DFT results

With GGA-PBEsol, we obtain for GdGa2AlO6 (Cm) an average Gd-site bond length (6 nearest neighbors) of 2.295 Å.